Simulation summary

Calculations on tetragonal palladium(II) fluoride (transition: Néel) with r2SCAN fit to orders, mean field yield a Néel temperature in the mean-field approximation from a fit to the energies of magnetic configurations of 419 K.